Calculated properties

[r2SCAN] cubic Mg2HfO4 (Fd-3m): cohesive energy with spin-orbit coupling = 6.22 eV/atom
[r2SCAN] RhTaO4 (I41md): cohesive energy with spin-orbit coupling = 6.21 eV/atom
[r2SCAN+rVV10] Hf2ZrS6 (C2/m): cohesive energy with spin-orbit coupling = 5.89 eV/atom
[r2SCAN] cubic MgNbOsAl (F-43m): cohesive energy with spin-orbit coupling = 5.23 eV/atom
[r2SCAN] orthorhombic Zr3WN6 (Cmc2_1): cohesive energy with spin-orbit coupling = 6.72 eV/atom
[r2SCAN] monoclinic OsPS (P2_1/c): cohesive energy with spin-orbit coupling = 5.25 eV/atom
[r2SCAN] orthorhombic NaTa3O8 (Ibam): cohesive energy with spin-orbit coupling = 6.87 eV/atom
[r2SCAN] monoclinic Na3OsO4(OH)2 (P2_1/m): cohesive energy with spin-orbit coupling = 4.19 eV/atom
[r2SCAN] orthorhombic ScTaO4 (Pnc2): cohesive energy with spin-orbit coupling = 7.28 eV/atom